Computed values

We ran DFT-PBEsol on PbZn5S5Se [P3m1] and found that its harmonic average of the effective mass of holes over crystal directions is 0.530 m0.